Calculated properties

Q: What does scalar-relativistic CCSD(T) give for a single gas-phase pair of neutral In and Tl atoms (head-on impact, CM-frame energies, lowest electronic state obtained) (remark: not checked against measurements; lacks spin-orbit coupling, which matters here)?
A: The minimum approach distance at an energy of 1 eV is 2.199 Å, the minimum approach distance at an energy of 3 eV is 2.049 Å, the minimum approach distance at an energy of 10 eV is 1.814 Å, the minimum approach distance at an energy of 30 eV is 1.566 Å and the minimum approach distance at an energy of 100 eV is 1.287 Å.

Q: What does scalar-relativistic Hartree-Fock give for an isolated pair of neutral Ar and Ge atoms (lowest electronic state found, head-on collision, by centre-of-mass energy) (remark: not checked against measurements)?
A: The minimum approach distance at an energy of 1000 eV is 0.519 Å and the minimum approach distance at an energy of 3000 eV is 0.3452 Å.

Q: What does scalar-relativistic CCSD(T) give for a single gas-phase pair of neutral Sc and Ni atoms (head-on impact, CM-frame energies, lowest electronic state obtained) (remark: not checked against measurements)?
A: The minimum approach distance at an energy of 1 eV is 1.533 Å, the minimum approach distance at an energy of 3 eV is 1.455 Å, the minimum approach distance at an energy of 10 eV is 1.310 Å, the minimum approach distance at an energy of 30 eV is 1.131 Å, the minimum approach distance at an energy of 100 eV is 0.902 Å and the minimum approach distance at an energy of 300 eV is 0.697 Å.

Q: What does scalar-relativistic r2SCAN give for a single gas-phase pair of neutral B and P atoms (head-on impact, CM-frame energies, lowest electronic state obtained) (remark: not checked against measurements)?
A: The minimum approach distance at an energy of 1 eV is 1.310 Å, the minimum approach distance at an energy of 3 eV is 1.252 Å, the minimum approach distance at an energy of 10 eV is 1.124 Å, the minimum approach distance at an energy of 30 eV is 0.931 Å, the minimum approach distance at an energy of 100 eV is 0.657 Å and the minimum approach distance at an energy of 300 eV is 0.4523 Å.

Q: What does scalar-relativistic PBE0 give for an isolated pair of neutral As and Zr atoms (lowest electronic state found, head-on collision, by centre-of-mass energy) (remark: not checked against measurements)?
A: The minimum approach distance at an energy of 1000 eV is 0.618 Å and the minimum approach distance at an energy of 3000 eV is 0.4397 Å.

Q: What does scalar-relativistic Hartree-Fock give for a single gas-phase pair of neutral He and Nb atoms (head-on impact, CM-frame energies, lowest electronic state obtained) (remark: not checked against measurements)?
A: The minimum approach distance at an energy of 1000 eV is 0.2595 Å and the minimum approach distance at an energy of 3000 eV is 0.1461 Å.

Task: estimate the scalar-relativistic Hartree-Fock result for an isolated pair of neutral H and Re atoms (lowest electronic state found, head-on collision, by centre-of-mass energy) (remark: not checked against measurements; lacks spin-orbit coupling, which matters here).
Answer: minimum approach distance at an energy of 1 eV 1.295 Å, minimum approach distance at an energy of 3 eV 1.179 Å, minimum approach distance at an energy of 10 eV 0.985 Å, minimum approach distance at an energy of 30 eV 0.773 Å and minimum approach distance at an energy of 100 eV 0.549 Å

Q: What does scalar-relativistic PBE0 give for a single gas-phase pair of neutral Cu and Ga atoms (head-on impact, CM-frame energies, lowest electronic state obtained) (remark: not checked against measurements)?
A: The minimum approach distance at an energy of 1000 eV is 0.554 Å and the minimum approach distance at an energy of 3000 eV is 0.3891 Å.